r2SCAN+rVV10 predicts that Ga<sub>2</sub>TeS<sub>4</sub> [C2/m] (remark: doubtful: it includes the strain energy of another functional's geometry) has a mixing energy relative to Ga<sub>2</sub>Te<sub>5</sub> and Ga<sub>2</sub>S<sub>5</sub> in the C2/m structure of -141.0 meV per atom.